First-principles data

slab model of the orthorhombic Pca21 ZrO₂ (001) surface (free-standing, 4 cation layers), bulk P ∥ c, 2 H₂O/face taken up in a 27 Å² cell, P+ and P− faces as cut
functional: r2SCAN+rVV10
remark: this method missed its lab check; the film left that phase as it relaxed, and what it became depends on the search; rough, as the bare film leaves this phase
binding energy per adsorbed H₂O relative to the pristine film (negative for favorable binding): -1.564 eV